Simulation summary

Task: estimate the PW6B95-D3(BJ)//ωB97X-D3(BJ) result for the complex formed by TiCl₄ and SiH₃N(CH₃)₂ in the gas phase before they exchange ligands to produce Ti(N(CH₃)₂)Cl₃ and SiH₃Cl (calculated as a singlet) (remark: not checked against measurements).
Answer: enthalpy minus the summed enthalpies of the isolated reactants, all at 298 K -47.4 kJ/mol